Task: estimate the r2SCAN+rVV10 result for GaAlS₂Se(0 1 0) (Cm) (11.2-Å-thick slab).
Answer: E_vac − E_VBM 6.31 eV